| Formula | Symmetry | Functional | Result |
|---|---|---|---|
| Cs2NiGeBr6 | P-3m1, no. 164 | r2SCAN | largest local moment 1.56 Bohr magnetons; saturation magnetization 0.00 T; energy by which FM order is favored over the best competing order -3 meV per magnetic atom |
| LaPt2BeSi | P4/nmm, no. 129 | PBE | mass per unit volume 10.69 g/cm³; energy above the convex hull of competing phases 50 meV/atom; cohesive energy (E_coh) 5.65 eV atom⁻¹; DOS(E_F) 0.68 per eV per atom |